DFT results

Calculations on HfTi2Cu3 (space group P-3m1) with DFT (r2SCAN) yield a volume of 15.2 Å³ per atom.

Calculations on FeCu4S4 (space group I-42m) with MACE-MPA-0 (machine-learned potential) yield a lowest optical phonon at the zone centre (negative if imaginary) of 83.53 cm⁻¹.

With DFT (r2SCAN), we obtain for Ru2Cu (space group I4/mmm) (lattice fixed to that of Ru2Pt) (remark: doubtful) an electron-phonon coupling constant λ of 0.428.

Calculations on SiCl3 (space group R-3) with rVV10 yield a lowest optical phonon at the zone centre (negative if imaginary) of 36.54 cm⁻¹.

With hybrid DFT (HSE06), we obtain for Ag2CuIn (space group Pmmm) a theoretical band gap of 0.00 eV.

Calculations on SrMgAg5 (space group I-4m2) (uniaxial ε_[001] = +1.5%, ε⊥ = 0) with PET-OMAD-S (machine-learned potential) yield a lowest optical phonon at the zone centre (negative if imaginary) of 63.63 cm⁻¹.

With DFT-PBEsol, we obtain for MgZnO2 (space group Pmmn) (ε_biax = -1.5% in the (100) plane) an energy relative to the unstrained cell of 5.352 meV/atom and a mean in-plane stress, positive in tension of -5.409 GPa.

With DFT-PBEsol, we obtain for In4Al2P3Sb3 (space group P3m1) an energy of formation of -0.14 eV per atom.

With OFR2, we obtain for HfSi3C4 (space group R3m) a volume of 11.7 Å³ per atom.

Calculations on Sc2SiTe (space group R3m) with hybrid DFT (HSE06) (remark: without LO-TO splitting) yield a top optical phonon of 317 cm⁻¹.

Calculations on ZnGa2SiAs4 (space group I-42m) (-2% biaxial strain in the (100) plane) with PET-OMAD-S (machine-learned potential) (remark: without LO-TO splitting) yield a top optical phonon of 388 cm⁻¹.

With DFT (r2SCAN), we obtain for MgCd3S4 (space group P-4m2) (remark: without LO-TO splitting) a top optical phonon of 358 cm⁻¹.

Calculations on Ca2Ni3 (space group P-3m1) (lattice fixed to that of Sr2Ni3) with DFT (r2SCAN) yield a mean distance to the nearest neighbour of 2.480 Å and a mean distance from the Ca site to its first shell of neighbours of 2.634 Å.

Calculations on ZrVGe (space group I4/mmm) with r²SCAN+rVV10 yield a density of states within about 0.4 eV of the Fermi level of 0.570 states/eV per atom.

With DFT-PBEsol, we obtain for CaPdCuGa2 (space group I-4m2) a bulk modulus of 75 GPa.

Calculations on Be2CuAlTe4 (space group I-42m) (at 3 GPa) with PET-OMat-S (machine-learned potential) yield a lowest optical phonon at the zone centre (negative if imaginary) of 68.58 cm⁻¹.

Calculations on ZnSiAsP (space group I2_12_12_1) with r²SCAN+rVV10 (remark: doubtful: it includes the strain energy of another functional's geometry) yield an energy of formation of -0.32 eV per atom.

With DFT (r2SCAN), we obtain for LiNbO3-type ZnTiO3 (space group R3c) (uniaxial strain ∥ [0001]: -4.5%) an energy relative to the unstrained cell of 14.28 meV/atom and a uniaxial stress, positive in tension of -9.883 GPa.

With hybrid DFT (HSE06), we obtain for Mg3ZnS4 (space group R3m) a theoretical band gap of 3.91 eV.

Calculations on SrIrIn2 (space group Cmcm) with hybrid DFT (HSE06) yield a volume of 24.3 Å³ per atom.

With r²SCAN+D3(BJ)-ATM, we obtain for NaLi2SbBr6 (space group R-3) (on the lattice of NaLi2AsBr6) a theoretical smallest direct gap of 3.460 eV.

Calculations on Ga3Al2N2Sb3 (space group R3m) with SevenNet-l3i5 (machine-learned potential) yield a volume of 21.7 Å³ per atom.

Calculations on cubic inverse perovskite Ba3SnN with PET-OMAD-S (machine-learned potential) yield a longitudinal speed of sound in a polycrystal of 3.090 km/s, a transverse speed of sound in a polycrystal of 1.606 km/s and an elastic Debye temperature of 166.8 K.

Calculations on Ca2RuGa3 (space group R-3m) with DFT-PBEsol yield a volume of 18.5 Å³ per atom.